With DFT-r2SCAN, we obtain for aluminum in an interstitial position in hexagonal La2O3 in P-3m1 a distance from the Al atom to its nearest neighbour, O (charge 0) of 1.82 Å and a distance from the Al atom to its nearest neighbour, O (charge -1) of 1.80 Å.